DFT results

cubic CuPt7 [Fm-3m, no. 225] (-2% uniaxial strain along [111]) was studied in MEAM (force field), where its E_strained − E_unstrained equals 3.998 meV per atom and its uniaxial stress (+ tensile, − compressive) equals -4.381 GPa.
orthorhombic BaFeP2Pt [F222, no. 22] was studied in HSE06, where its magnetic moment per atom equals 0.0 μB per atom.
monoclinic S6VW2 [Cm, no. 8] (on the lattice of TaW2S6) was studied in PBEsol+DMFT, where its max. long-lived d moment (PM state) equals 0.306 μ_B, its instantaneous d-shell moment (maximum over sites) equals 1.809 μ_B and its quasiparticle mass enhancement equals 1.230.
tetragonal Cl2Rb [I4/mmm, no. 139] (-1.5% biaxial strain in the (110) plane) was studied in r2SCAN+D3(BJ), where its me* equals 1.41 mₑ.
Within r2SCAN, monoclinic ordered Na0.5Li0.5RuS3 [C2, no. 5] is found to have an avg. 1NN shell distance (S site) of 2.421 angstrom.
Within PET-OMat-S (machine-learned potential), monoclinic PS4Sb3Tl4 [Cm, no. 8] is found to have a VRH shear modulus G of 4.70 GPa, an isotropic Young's modulus in the Voigt–Reuss–Hill (VRH) scheme of 12.94 GPa, a Poisson's ratio (Voigt–Reuss–Hill average) of 0.376, a longitudinal sound speed in the polycrystalline material of 1.961 km s⁻¹, a polycrystalline transverse sound velocity of 0.875 km s⁻¹ and a Debye characteristic temperature from elastic data of 94.35 K.
Within Stillinger-Weber (force field), Cd2HgZnSe4 [Imm2] is found to have a bulk modulus K of 57 GPa.
Ba2Bi2O5 [P21/c] (at 4.5 GPa) was studied in r2SCAN, where its reciprocal of the direction-averaged inverse hole effective mass equals 1.455 mₑ.
Within PBEsol, tetragonal ordered Hf0.5Zr0.5O2 [P-4m2, no. 115] (-1.2% biaxial strain in the (001) plane) is found to have an E_strained − E_unstrained of 6.299 meV per atom and an average of the two in-plane principal stresses (tension taken as positive) of -7.394 GPa.
monoclinic CuPdTi2 [Pm, no. 6] was studied in rMS-RPBEl, where its density of electronic states g(E) within roughly 0.2 eV on either side of the Fermi level equals 0.873 states/eV per atom and its mean Fermi velocity ⟨vF⟩ equals 2.903 10⁵ m/s.
Within r2SCAN, orthorhombic ordered Cs0.5Rb0.5F2 [Cmmm, no. 65] is found to have a lattice parameter a of 5.740 angstrom, a b of 7.286 angstrom, a c lattice constant of 5.735 angstrom, a density of 4.076 g/cm³ and an average nearest-neighbor distance ⟨dNN⟩ of 2.217 angstrom.
Within r2SCAN, cubic Ba2GaO6Sb [Fm-3m, no. 225] is found to have an atomic volume of 13 Å3/atom.
Within rVV10, monoclinic C6I2N4Te2 [P21/c, no. 14] (at 6 GPa) is found to have a density of electronic states g(E) within roughly 0.4 eV on either side of the Fermi level of 0.202 states/eV per atom.
trigonal MoN2Zr [P3m1, no. 156] was studied in PBEsol, where its atomic volume equals 11 Å3/atom.
Within mBEEF, SbAl4PAs4 [Imm2] (at 2 GPa) is found to have a density of electronic states g(E) within roughly 0.2 eV on either side of the Fermi level of 0.213 states/eV per atom.
tetragonal C5Si3Ti2 [I-4m2, no. 119] was studied in MACE-MPA-0 (machine-learned potential), where its elastic stiffness constant C44 equals 77.91 GPa, its Poisson's ratio (Voigt–Reuss–Hill average) equals 0.323, its longitudinal sound speed in the polycrystalline material equals 8.757 km s⁻¹, its polycrystalline transverse sound velocity equals 4.474 km s⁻¹ and its Debye characteristic temperature from elastic data equals 659.6 K.
Within HSE06, rhombohedral Al6InP7 [R3m, no. 160] (-2% uniaxial strain along [11-20]) is found to have an atomic volume of 21 Å3/atom.
Within HSE06, monoclinic ordered Ga0.4Al0.6As0.2Sb0.8 [Cm, no. 8] (+2% uniaxial strain along [010]) is found to have a longest Sb bond length in the first coordination shell of 2.679 angstrom and a strain averaged over the two transverse directions of -0.479 %.
Within r2SCAN+rVV10, NbCu7 [Fm-3m] is found to have a density of electronic states g(E) within roughly 0.2 eV on either side of the Fermi level of 0.449 states/eV per atom, a spin polarization near the Fermi level of 37.54 % and a maximum site-projected spin moment of 1.016 μ_B.
Within PBEsol+DMFT, tetragonal Fe5Ga2Pb [I4/mmm, no. 139] is found to have a max. long-lived d moment (PM state) of 2.488 μ_B and an instantaneous d-shell moment (maximum over sites) of 2.704 μ_B.
hexagonal Cu4LaMg2Sm [P-6m2, no. 187] (+1% uniaxial strain along [0001], other dimensions held) was studied in HSE06, where its density of electronic states g(E) within roughly 0.2 eV on either side of the Fermi level equals 0.518 states/eV per atom, its spin polarization near the Fermi level equals 18.28 % and its maximum site-projected spin moment equals 5.717 μ_B.
Within PBEsol+D3(BJ), tetragonal Mg2PbTe5Zn2 [I-4m2, no. 119] (remark: doubtful: it includes the strain energy of another functional's geometry) is found to have an E_form of -0.3 eV/atom.
Within PBEsol, CrIr3 [Cmcm] is found to have a density of 19.58 g/cm³, an average nearest-neighbor distance ⟨dNN⟩ of 2.622 angstrom, a lattice parameter a of 5.377 angstrom, a b of 9.311 angstrom, a c lattice constant of 4.261 angstrom and a ⟨dNN⟩ (Cr site, 12-fold coordination) of 2.655 angstrom.
Within r2SCAN, monoclinic Rb2Sn3Te5 [C2/m, no. 12] is found to have a VRH shear modulus G of 8.27 GPa, an isotropic Young's modulus in the Voigt–Reuss–Hill (VRH) scheme of 21.34 GPa, a Poisson's ratio (Voigt–Reuss–Hill average) of 0.291, a longitudinal sound speed in the polycrystalline material of 2.403 km s⁻¹ and a polycrystalline transverse sound velocity of 1.305 km s⁻¹.